Task: estimate the PBEsol+DMFT result for cubic Cu1 Mn4 Te8 in F-43m, no. 216.
Answer: largest lasting moment of a d shell in the paramagnet 3.466 μB and largest instantaneous moment of a d shell 3.639 μB

Q: What does PBEsol+DMFT give for orthorhombic Ge3 Ni1 Pt5 in Amm2, no. 38?
A: The largest lasting moment of a d shell in the paramagnet is 0.051 μB, the largest instantaneous moment of a d shell is 0.964 μB and the mass enhancement of the quasiparticles is 1.087.

Q: What does PBEsol+DMFT give for tetragonal Co2 Cs1 Se2 in I4/mmm, no. 139?
A: The largest lasting moment of a d shell in the paramagnet is 0.636 μB, the largest instantaneous moment of a d shell is 1.581 μB and the mass enhancement of the quasiparticles is 1.868.

Task: estimate the PBEsol+DMFT result for monoclinic Co4 La1 Sn2 Y2 in C2/m, no. 12.
Answer: largest lasting moment of a d shell in the paramagnet 0.460 μB, largest instantaneous moment of a d shell 1.496 μB and mass enhancement of the quasiparticles 1.624

Task: estimate the PBEsol+DMFT result for cubic Ge1 Li1 Rh1 Ti1 in F-43m, no. 216 (on the lattice of LiHfRhGe).
Answer: largest lasting moment of a d shell in the paramagnet 0.000 μB and largest instantaneous moment of a d shell 1.614 μB

Q: What does PBEsol+DMFT give for tetragonal Cu5 Ni1 Pt4 in P4/mmm, no. 123?
A: The largest lasting moment of a d shell in the paramagnet is 0.425 μB, the largest instantaneous moment of a d shell is 1.001 μB and the mass enhancement of the quasiparticles is 1.207.

Task: estimate the PBEsol+DMFT result for trigonal ordered MoS$_{0.5}$Te$_{1.5}$ in P3m1, no. 156 (+2% biaxial strain in the (0001) plane).
Answer: largest lasting moment of a d shell in the paramagnet 0.127 μB, largest instantaneous moment of a d shell 1.801 μB and mass enhancement of the quasiparticles 1.153

Q: What does PBEsol+DMFT give for orthorhombic S8 Sn1 V1 W2 in Imm2, no. 44 (-0.75% biaxial strain in the (010) plane)?
A: The largest lasting moment of a d shell in the paramagnet is 0.957 μB, the largest instantaneous moment of a d shell is 1.940 μB and the mass enhancement of the quasiparticles is 2.077.

Task: estimate the PBEsol+DMFT result for rhombohedral Cr1 H6 La1 in R-3m, no. 166 (remark: not the ground state).
Answer: largest lasting moment of a d shell in the paramagnet 3.179 μB and largest instantaneous moment of a d shell 3.373 μB

Task: estimate the PBEsol+DMFT result for Hf4FeZn in P4/mmm.
Answer: largest lasting moment of a d shell in the paramagnet 0.307 μB, largest instantaneous moment of a d shell 1.675 μB and mass enhancement of the quasiparticles 1.143

Task: estimate the PBEsol+DMFT result for NiAs-type niobium(II) sulfide (started as NiAs type).
Answer: largest lasting moment of a d shell in the paramagnet 0.139 μB, largest instantaneous moment of a d shell 1.692 μB and mass enhancement of the quasiparticles 1.123

Q: What does PBEsol+DMFT give for trigonal ordered TiS$_{1.5}$Te$_{0.5}$ in P3m1, no. 156 (at 4 GPa)?
A: The largest lasting moment of a d shell in the paramagnet is 0.095 μB, the largest instantaneous moment of a d shell is 1.530 μB and the mass enhancement of the quasiparticles is 1.063.

Task: estimate the PBEsol+DMFT result for tetragonal Fe6 In1 Sb1 in P4/mmm, no. 123.
Answer: largest lasting moment of a d shell in the paramagnet 2.130 μB and largest instantaneous moment of a d shell 2.506 μB

Task: estimate the PBEsol+DMFT result for Cr3Au5 in Cmmm (at 4 GPa) (remark: not the ground state).
Answer: largest lasting moment of a d shell in the paramagnet 4.383 μB and largest instantaneous moment of a d shell 4.460 μB

Q: What does PBEsol+DMFT give for elemental ruthenium (+1.5% uniaxial strain along [11-20])?
A: The largest lasting moment of a d shell in the paramagnet is 0.092 μB, the largest instantaneous moment of a d shell is 1.589 μB and the mass enhancement of the quasiparticles is 1.191.

Q: What does PBEsol+DMFT give for tetragonal Au5 Ni1 Sb1 in P4/mmm, no. 123?
A: The largest lasting moment of a d shell in the paramagnet is 0.521 μB, the largest instantaneous moment of a d shell is 1.007 μB and the mass enhancement of the quasiparticles is 1.819.